Computed values

Formula; Case; Theory; Remark; Defect formation energy at the lowest-energy site (q = -1, OH beside two trapped electrons) [eV]
hydrogen interstitial (H_i) in low-density amorphous InGaZnO4, density 5.53 g/cc; structure 7, 168 atoms per cell, E_F = E_C, μ = ½E(H2); DD-PBE0; "a learned potential made the glass; not checked against measurements; includes a lasting rearrangement of the glass"; -0.91